* Pd3Tl2SeS in R3m: BEEF-vdW density of states within about 0.2 eV of the Fermi level 0.672 states/eV per atom
* rhombohedral CoIn2SiO6 in R3: CHGNet 0.3.0 (machine-learned potential) elastic constant C44 32.67 GPa, Poisson's ratio (Hill average) 0.330, longitudinal speed of sound in a polycrystal 5.048 km/s, transverse speed of sound in a polycrystal 2.545 km/s, elastic Debye temperature 382.2 K